amorphous HfO2 with 6.7 OH per nm², carrying the product of O-H* + CoCp2 → O-Co(C5H5)* + CpH, reaction Co(C5H5)* + H2 → CoH* + CpH, 1.19 nm² cell | HSE06-D3(BJ)//r²SCAN+rVV10 (remark: not checked against measurements; a spin crossing wasn't calculated; its electronic state is in doubt; one patch of a glass that a learned potential made; the precursor's own reaction is doubtful; the reference surface relaxed to a lower form) | transition-state energy (relative to the separated reactants) 1.59 eV